Computed values

Within MACE-MPA-0 (machine-learned potential), Al_Ni in yttrium nickel silicide (YNi2Si2) in I4/mmm, tetragonal (substitution level 1/10) is found to have a substitution energy E_sub of 0.71 eV.
Ga substituting for Ge in GeSb2Te4 in R-3m (1 in 4) was studied in r2SCAN meta-GGA, where its substitution energy E_sub equals -0.46 eV.
Within PBE+D3, As_Se in beta-InSe (substitution level 1/16) (remark: doubtful: it includes the strain energy of another functional's geometry) is found to have a substitution energy E_sub of 1.50 eV.
Cu_Ni in intermetallic TiNiSn in I-4m2, tetragonal (biaxial ε∥ = +0.75% on (001), doping level 1/8) was studied in DFT (PBE), where its substitution energy E_sub equals 1.14 eV.